Computed values

PBE0-D3(BJ)/SMD//B3LYP-D4 gives the aqueous cleavage of the Si-N bond of SiF2-NH in the ring SiF2NH(SiH2NH) (a cluster model of silicon nitride) by F⁻ (3 further explicit waters, etchant at 1 mol/L, associative path) (remark: this method missed its lab check; the change with temperature is unreliable; ωB97M-V's Si-N barriers are far below those from measured etch rates) a common logarithm of the transition-state theory (TST) rate per bond per second in 1 molar etchant at 80 °C of 6.4. r2SCAN+rVV10 predicts that a lone C atom on free-standing graphene missing two adjacent carbon atoms (remark: barely checked against measurements; a lower site may be missing) has an adsorption energy at the most favorable site (isolated-atom reference, positive if exothermic) of 8.03 eV and an energy of the deepest site relative to adsorption on the pristine sheet of -7.03 eV. rev-vdW-DF2//r2SCAN+rVV10 gives the reaction Zr(acac)2* + F* + Sn(acac)2(g) → Zr(acac)3* + SnF(acac)(g) at a top Zr atom (originally bonded to 6 F; already out on the surface, 6.4 Å from its lattice site) on fluorinated m-ZrO2(-111), F areal density 18.0 × 10¹⁴ cm⁻² (1.33 nm² cell of a rebuilt version of the surface) (remark: not checked against measurements; crowded by its periodic images; the surface has many rebuilt forms, and lower ones may exist; the surface is metastable, as it has a lower form) a reaction energy of ligand uptake of -0.19 eV. HISS predicts that a regular Ge-Ge bond site with hydrogen added near the interface between GeO2 and a (001)-oriented Ge substrate (model 2) (located in Ge, interface 1 at a distance of 0.0 Å) (remark: one site in one model; a metastable level in HSE06; the same calculation in HSE06 missed its lab check) has a defect level (0/-1) above EV of germanium of 0.36 eV. r2SCAN on r2SCAN+rVV10 geometries gives a surface O atom (bonded to 2 Ti, and to Cl of the adsorbate; 0.9 Å below the adsorbate-free surface's top heavy atom) beside intact adsorbed ClF3 on (001)-oriented anatase TiO2 after surface hydroxylation (4.7 × 10¹⁴ terminal OH groups/cm²) (θ = 0.78 nm⁻²) (remark: the real surface's full reconstruction is left out; partly dissociated, with a bond stretched by over 18%) a Bader charge on O in the ground state of -0.93 e and an atoms-in-molecules (AIM) charge on O with the core vacancy present and its charge counted of -0.62 e. TASK on r2SCAN geometries predicts that Ge-substituted GaSb (F-43m, 1.56% Ge occupancy on the Sb site, 2.7×10²⁰ cm⁻³) (ordered neutral dopants, r2SCAN+rVV10 lattice parameters of the pristine host, spin-orbit coupling neglected) (remark: not checked against measurements) has a number of free holes per dopant atom of 1. DD-r2SCAN gives H_i in fluorite calcium difluoride (total magnetic moment 0 μB for q = +1 and 1 μB for q = 0) (remark: one charge is never the lowest (negative U); such values missed their lab check) a vertical photoionization energy for electron emission from charge state 0 of 11.00 eV and a vertical photoluminescence energy for hole capture at charge 0 of 1.77 eV. HSE06 on r2SCAN geometries predicts that an O atom (bonded to 1 In, 1 Ga and 1 Zn; 3.81 Å from the defect) at an O vacancy (charge +2; the missing O was bonded to 3 In; nearest metals In at 2.5 Å, In at 2.6 Å, In at 3.0 Å, Zn at 3.2 Å and Zn at 3.4 Å) in amorphous 3:1:2 indium-gallium-zinc oxide (remark: such values missed their lab check; a learned potential made the glass) has a C_Q(¹⁷O) of 4.96 MHz. r2SCAN molecular dynamics gives one impact of a neutral 50 eV Ar atom on a-SiO2 with 1.4 free OH/nm² (polar angle 75° from the surface normal, flight line 1.09 Å from O 0.7 Å down from the top and 0.87 Å from Si 1.7 Å down from the top, slab temperature 0 K, depth = distance below the highest host atom, negative if above) (remark: one trajectory, not a mean; a learned potential made the glass) a depth z of the projectile 25.9 fs into the simulation of -2.36 angstrom, a depth z of the projectile 30.1 fs into the simulation of -2.19 angstrom, a depth z of the projectile 55.2 fs into the simulation of -1.23 angstrom, a depth z of the projectile 80.3 fs into the simulation of -0.27 angstrom, a depth z of the projectile 102.3 fs into the simulation of 0.42 angstrom and a depth z of the projectile 139 fs into the simulation of -1.64 angstrom. r2SCAN-D4//ωB97X-D3(BJ) predicts that the pre-reactive complex for gas-phase ligand exchange between HfHF3 and AlH3 to form HfH2F2 and AlH2F (singlet spin state) (remark: not checked against measurements) has an enthalpy at 298 K with respect to the infinitely separated reactants of -147.1 kJ mol⁻¹. r2SCAN+rVV10 gives Sn3 cluster on H-terminated Si(111) (one H per top Si atom) (most stable structure located, not reacted with the substrate) (remark: this method missed its lab check; the intact adatom is only metastable; rests on an intact structure that is metastable against reacting with the surface) an average adatom–adatom binding energy per atom of the cluster, isolated-adatom reference (positive = attractive) of 1.27 eV and an energy cost of splitting off one atom as an isolated adatom of 2.24 eV. DFT (r2SCAN) predicts that a Zn atom (bonded to 4 O at 1.94 to 2.08 Å) in In-Zn-O in the amorphous phase (In:Zn at. ratio 1:2) (sample 5, generated by quenching, no defect introduced) (remark: such values missed their lab check; a learned potential made the glass) has an electric quadrupole interaction constant C_Q(⁶⁷Zn) of 20.9 MHz and an asymmetry parameter of the nuclear quadrupole interaction of 0.83. r2SCAN ΔSCF gives the nearest metal to an H on metal at an O vacancy holding one H (charge +1) in In-Ga-O in the amorphous phase (In:Ga at. ratio 1:1) (remark: not checked against measurements; a learned potential made the glass; without the cell's charged background, about 0.2 eV higher per unit of positive charge; some sites include a lasting rearrangement of the glass) an avg. ΔBE(Ga 2p) (17 Ga sites, vs. mean Ga BE of the defect-free film) of 0.16 eV, a Ga 2p CLS (min. of 17 Ga sites, site BE minus average Ga BE in the defect-free film) of -0.26 eV, a Ga 2p binding energy minus its mean over Ga atoms in the defect-free film, highest of 17 sites where the atom in question is Ga of 0.82 eV, a mean core-level binding-energy shift ΔEB of Ga 2p (10 sites bonded to 3 O and 1 H, zero at the Ga average of the defect-free film) of 0.18 eV and a mean core-level binding-energy shift ΔEB of Ga 2p (7 sites bonded to 4 O and 1 H, zero at the Ga average of the defect-free film) of 0.13 eV. PBEsol on HSE06 geometries gives C on O's site next to Mg on Zr's site in monoclinic ZrO2 (P21/c) (charge +1, spin 1/2, on the O site with 3 Zr at a mean 2.09 Å, about C1 symmetry, nucleus: Zr with 6 O at 2.02 to 2.33 Å and 1 C at 2.36 Å, 2.36 Å from the atom with the most spin) (remark: this charge is never the stable one; the isotropic part is numerically unsure by about 3 MHz; the isotropic part lacks core polarization) a ⁹¹Zr Fermi contact term A_iso of -1.47 MHz. ωB97X-D3(BJ) gives the gas-phase abstraction Rh(MeCp)(chd) + F → Rh(cyclo[CH2CHCHCHCHCH])(MeCp) + HF (chd: 1,3-cyclohexadiene) a d(C-H) for the reacting bond of reactant 1 of 1.11 angstrom, a Mayer bond order in reactant 1 of the C–H bond involved in the reaction of 0.94, a first reactant's Hirshfeld charge on rhodium of 0.33 e and a first-reactant Hirshfeld net charge on the reacting C of -0.08 e. G0W0@ωB97X-D3(BJ)//ωB97X-D3(BJ) gives gaseous MoH2 (name: molybdenum dihydride) (remark: not checked against measurements) a binding energy of occupied level 1 counted down from the HOMO, degenerate levels counted once of 8.3 eV, a binding energy of occupied level 2 counted down from the HOMO, degenerate levels counted once of 8.9 eV, a binding energy of occupied level 3 counted down from the HOMO, degenerate levels counted once of 10.3 eV, a binding energy of occupied level 4 counted down from the HOMO, degenerate levels counted once of 10.7 eV, a binding energy of occupied level 5 counted down from the HOMO, degenerate levels counted once of 10.9 eV and a binding energy of occupied level 6 counted down from the HOMO, degenerate levels counted once of 11.2 eV. harmonic transition-state theory on r2SCAN+rVV10//rev-vdW-DF2 gives the reaction RuCp2* → Ru(Cp)* + (Cp)* on Ru(10-15) precovered with 8.9 O per nm² (A = 1.69 nm²) (remark: the same calculation in rev-vdW-DF2 missed its lab check on clean surfaces' barriers; the layer has a lower arrangement that the search missed; the layer rearranges into a higher form than its reference, and a lower one may exist; the search may have missed a lower arrangement of the layer; may be too fast, as any rise to the separated fragments isn't counted) a log10(reaction probability per collision from the gas) at 300 °C, site blocking by the layer ignored of 0.0. DFT (r2SCAN) gives Al on Zn's site next to Na on Zn's site in wurtzite ZnO (P63mc) (charge 0, C1 symmetry, local vibrational mode: the 5th highest of 7, in a phonon gap) a kinetic energy distribution (KED) fraction for the Al atom in the defect of 0.26, a fraction of the mode's kinetic energy on a nearby Na atom of 0.12, a squared amplitude of the normalised mass-weighted eigenvector on one O atom at a distance of 1.75 Å from the defect Al of 0.12, a squared amplitude of the normalised mass-weighted eigenvector on one O atom at a distance of 1.80 Å from the defect Al of 0.07, a kinetic energy distribution (KED) fraction for the more strongly contributing of 2 O atoms located 1.79 Å from the defect Al of 0.07 and a mode kinetic energy fraction on O at 1.79 Å from the defect Al atom (lower value of 2 such neighbors) of 0.05. HSE06-D3(BJ)//r2SCAN+rVV10 with a CCSD(T) cluster correction predicts that the etch step (*N)SiCl3 + HF(g) → *NH + SiCl3F(g) (HF breaking the last Si-N back bond; once the site has reacted with 2 HCl) on (0001)-oriented β-Si3N4 capped with Cl and NH at respective areal densities of 6.0 and 6.0 per nm² (in-plane cell area of 1.50 nm²) (remark: r2SCAN+rVV10 missed its lab check on barriers; a higher saddle may lie on the way; includes the strain of a crowded layer) has an activation barrier relative to the adsorbed reactants of 1.00 eV, a barrier height relative to the separated reactants of 0.82 eV, a reverse activation barrier with respect to the adsorbed final state of 2.80 eV and an overall energy barrier (largest increase from any state to a subsequent one, including desorption) of 1.00 eV. hybrid DFT (HSE06) predicts that substitutional Ga on the Mo site in freestanding 2H-MoSe2 monolayer (remark: may be a broken-symmetry spin state; such sites, shapes and spins missed their lab check) has a total spin magnetisation (q = -2) of 1 Bohr magnetons. BEEF-vdW on rev-vdW-DF2 geometries gives an ordered monolayer of the phosphonic acid C12H24F3O3P (R-PO(OH)2 → RPO3H* + ½ H2, R = 12,12,12-trifluorododecyl) on bare Al(111) surface (coverage 4.84 molecules nm⁻², 1 per surface cell) (remark: not checked against measurements; a thicker slab binds a little more weakly) a monolayer formation energy per molecule from the uncoated substrate and the vapor (negative values favorable) of -2.76 eV. r2SCAN ΔSCF on HSE06 geometries predicts that a Si atom (bonded to 2 N at 1.80 to 1.88 Å and 2 Si at 2.40 to 2.51 Å; 1.6 Å from the defect's centre; 1.5 Å into the amorphous Si4O5N2 from the interface) at an N vacancy (charge 0; spin moment 1 μB; 1.6 Å into the amorphous Si4O5N2 from the interface) in a stack of Si4O5N2/Si(001) stack (remark: atoms' shifts narrowly missed their lab check; one small model of the interface; the mean of any spin-split line; the carrier is trapped on other atoms nearby; the frozen core made Si's shifts 12% too large in test molecules) has a ΔEB(Si 2p) relative to the same atom in the defect-free system of -0.30 eV. HSE06 ΔSCF on r2SCAN+rVV10 geometries predicts that an O atom (bonded to Mo; accepting an H bond from O; one of 2 alike) of intact adsorbed MoO2Cl2 on OH/H-terminated Ge(100)-(2×1) (one of each per dimer, all OH on the same side of the dimer row) (θ = 0.78 nm⁻²) (remark: its lab check passed, but had no case like this; less sure, as electrons probably drifted into a level that the hole pulls down) has an O 1s binding energy (referenced to the vacuum level of the adsorbate-free surface, calibrated to one measured line) of 535.88 eV. HSE06 on r2SCAN geometries predicts that interstitial Ir in a-SiOₓ with stoichiometry parameter x = 1.75 (ground-state site in each structural model, averaged over models) (remark: not checked against measurements; the glass is a bond-switching model) has a (0/+) donor level above the valence band of 2.69 eV and a (−/0) acceptor level above the valence band of 2.81 eV. HSE06 on r2SCAN geometries predicts that an In atom (bonded to 5 O; 2.70 Å from the defect) at interstitial H (charge +1; as a hydroxyl; nearest metals Zn at 2.5 Å, Ga at 2.6 Å, In at 2.6 Å, In at 2.7 Å and In at 2.7 Å) in amorphous In-Ga-Zn oxide (In:Ga:Zn = 2:3:1) (remark: such values missed their lab check, which had only other elements; a learned potential made the glass) has a nuclear quadrupole interaction constant C_Q(¹¹⁵In) of 120 MHz. DFT (r2SCAN) predicts that an O atom (of a hydroxyl; neighbours Zn at 2.02 Å (which has 4 O), Zn at 2.04 Å (5 O), In at 2.42 Å (5 O); H at 0.981 Å; 0.98 Å from the defect) at interstitial H (charge -1; as a hydroxyl; nearest metals Zn at 2.3 Å, Zn at 2.6 Å, In at 2.7 Å, In at 2.9 Å and In at 2.9 Å) in amorphous In-Ga-Zn oxide (In:Ga:Zn = 5:1:6) (remark: not checked against measurements; a learned potential made the glass; it may ionize in a larger cell; metals trap two of the electrons, and in HSE06 such forms are almost never as stable as charge +1; includes a lasting rearrangement of the glass; without the cell's charged background, about 0.2 eV higher per unit of positive charge; with the core hole its sign may differ) has an initial-state contribution to the O 1s binding energy shift from the average over O atoms in the defect-free film of 0.40 eV and a change in the atom's initial-state O 1s binding energy on introducing the defect of 1.05 eV. DFT (r2SCAN) gives Zn at the coincidence-site interface joining Cu(001) to TiN(001) (areal solute density 1/0.83 nm⁻², commensurate 13:9 surface cells, θ = 33.7°, ε(TiN) = 1.5%, 1.5%) (remark: not checked against measurements; an idealized interface, with no sites tried inside the TiN) a segregation energy at the preferred site with respect to the substitutional position in bulk Cu (negative = exothermic) of -0.13 eV. rev-vdW-DF2 gives the reaction SiH2Br2* → SiH2Br* + Br* on Si-terminated HfSi(210) (axes b < c < a) (remark: this method missed its lab check; it probably has a faster way to split) an activation energy (Ea) relative to the adsorbed reactant state of 0.25 eV and an ETS − E(gas-phase reactant) of -1.79 eV. LAK on r2SCAN geometries gives a Ga atom (bonded to 5 O; to 4 O without the defect; 2.44 Å from the defect) at interstitial H (charge +1; as a hydroxyl; nearest metals Ga at 2.4 Å, Zn at 2.7 Å, Ga at 2.8 Å, Zn at 2.8 Å and Ga at 3.4 Å) in Ga-Zn-O in the amorphous phase (Ga:Zn at. ratio 1:1) (remark: such values missed their lab check; a learned potential made the glass) a ⁷¹Ga NMR quadrupolar coupling parameter C_Q of 19.4 MHz. DFT (r2SCAN) predicts that Hf_Al in wurtzite aluminium nitride (total magnetic moment 0 μB for q = +1 and 1 μB for q = 0) has a ΔQ (+1/0) of 2.15 amu^½ Å and a maximum ionic displacement between the +1 and 0 charge states of 0.12 angstrom. r2SCAN+rVV10 gives the ligand transfer F* + GeCl4 → Cl* + GeFCl3, which hands Cl to a top Zn atom (originally bonded to 5 F) on ZnF2(110) surface (cell area 1.65 nm²) (remark: not checked against measurements) a binding energy of the reactant on the surface before reaction (negative if bound) of -0.88 eV, a ΔE_rxn (separated reactants → separated products) of -0.03 eV, a ΔE from separated reactants to adsorbed products, prior to desorption of -0.63 eV, an E_des of the gaseous product of 0.59 eV and an E_rxn for the most stable form of the surface found, isolated reactants to isolated products of -0.18 eV. r2SCAN on HSE06 geometries gives the (Si_In + H_i) complex in zincblende indium monophosphide (charge +1, spin 1/2, about C3v symmetry, nucleus: P with 1 Si at 2.27 Å and 3 In at 2.60 to 2.64 Å, 4.43 Å from the atom with the most spin, mean of 3 alike) (remark: this charge is never the stable one) a Voronoi atomic spin population ρ of 0.035 electrons.